manganese cobalt boride Mn2Co21B6 [Fm-3m, cubic], (1 1 0) surface, top layer Mn2Co7B2, then Co; r²SCAN; electron work function 4.5 eV